DFT results

Within r²SCAN+rVV10 with HSE06 band edges, the cubic SrF<sub>2</sub>(110)/L-Mg<sub>2</sub>NF(001) heterojunction, lattice match 3 is found to have a valence band offset (SrF<sub>2</sub> relative to Mg<sub>2</sub>NF) of -4.86 eV and a conduction band offset (SrF<sub>2</sub> relative to Mg<sub>2</sub>NF) of 0.534 eV.
Within r²SCAN+rVV10, the Sb(0001)/SnO<sub>2</sub>(110) interface (remark: this method failed a lab check: a work of adhesion's change between two substrates) is found to have a work of interfacial separation per unit area of 0.630 J/m2, a work of adhesion W<sub>ad</sub> (at most 2γ_metal) of 0.601 J/m2 and a Young–Dupré contact angle of 0 deg.
Within r²SCAN+rVV10, cubic PbS(100)/cubic GeTe(100), lattice match 2 is found to have an interface separation energy of 0.455 J/m2, a d<sub>min</sub> (film–substrate) of 2.48 angstrom and an interface dipole barrier of -0.571 eV.
the Ir(111)/TiO2-terminated BaTiO<sub>3</sub>(001) interface was studied in r²SCAN+rVV10 (remark: this method failed a lab check: a work of adhesion's change between two substrates), where its work of interfacial separation per unit area equals 1.71 J/m2, its work of adhesion W<sub>ad</sub> (at most 2γ_metal) equals 1.71 J/m2 and its Young–Dupré contact angle equals 114 deg.
hexagonal NbAu<sub>2</sub>(11-20)/trigonal MgO<sub>2</sub>H<sub>2</sub>(0001), lattice match 2 was studied in r²SCAN+rVV10 (remark: this method failed a lab check: work of separation), where its interface separation energy equals 0.788 J/m2.
Within HSE, Cd<sub>3</sub>GeO<sub>5</sub> (space group P4/nmm, #129) is found to have a theoretical minimum direct band gap of 1.95 eV and a theoretical fundamental gap including spin–orbit effects of 1.94 eV.
Pbcn FeAl3Si2(110) on Cmc21 Si2N2O(010) was studied in r²SCAN+rVV10 with HSE06 band edges (remark: this method failed a lab check: a barrier's change between two metals on one substrate), where its Φ<sub>Bn</sub> equals 4.04 eV and its Φ<sub>Bp</sub> equals 2.61 eV.
hexagonal Co(10-11)/perovskite CaSnO<sub>3</sub>(001) was studied in r²SCAN+rVV10, where its d<sub>min</sub> (film–substrate) equals 1.95 angstrom and its interface dipole barrier equals 0.837 eV.
Pm-3m ZrRu(100) on P4/nmm SnO(001) was studied in r²SCAN+rVV10, where its d<sub>min</sub> (film–substrate) equals 2.51 angstrom and its interface dipole barrier equals -0.0808 eV.
Within r²SCAN+rVV10 with HSE06 band edges, the cubic CuI(111)A/orthorhombic CsO(010) heterojunction is found to have a valence band offset (CuI relative to CsO) of -0.247 eV and a conduction band offset (CuI relative to CsO) of -0.919 eV.
Within r²SCAN+rVV10, P4/mmm BaNb4O6(100) on P21/m TiS3(001) (remark: this method failed a lab check: work of separation) is found to have an interface separation energy of 1.89 J/m2.
Within r²SCAN+rVV10 with HSE06 band edges, cubic ZnS(110) contacted by hexagonal Nb<sub>2</sub>AlC(0001) (remark: this method failed a lab check: a barrier's change between two metals on one substrate) is found to have a Φ<sub>Bn</sub> of 0.704 eV and a Φ<sub>Bp</sub> of 2.70 eV.